Calculated properties

r²SCAN gives perovskite CoPrO3 (space group #62) (remark: 4f moments left out) a magnetic moment of 0.00 μB/atom.

r²SCAN predicts that Pt3Ir3Zr2 (space group #99) has a magnetic moment of 0.00 μB/atom.

r²SCAN predicts that RuZnAg2O4 (space group #11) has a magnetic moment of 0.00 μB/atom.

GGA-PBEsol gives Pd2Ni2H (space group #123) a magnetic moment of 0.32 μB/atom.

r²SCAN+rVV10 predicts that In2SbTe5 (space group Cm) has a magnetic moment of 0.00 μB/atom.

r²SCAN+rVV10 gives SnMoO5 (space group Cc) a magnetic moment of 0.00 μB/atom.

r²SCAN+rVV10 gives Hg2ZnO3 (space group P63/mmc) a magnetic moment of 0.00 μB/atom.

r²SCAN+rVV10 gives TaPmBr8 (space group #13) (remark: 4f moments left out) a magnetic moment of 0.00 μB/atom.

r²SCAN gives Fe2Ti (space group #139) a magnetic moment of 1.18 μB/atom.

r²SCAN gives ordered AlTa0.125Nb0.875O4 (space group #3) a magnetic moment of 0.00 μB/atom.

r²SCAN+rVV10 predicts that HgCuO2 (space group #74) has a magnetic moment of 0.00 μB/atom.

r²SCAN gives Pa2Se3 (space group #62) a magnetic moment of 0.00 μB/atom.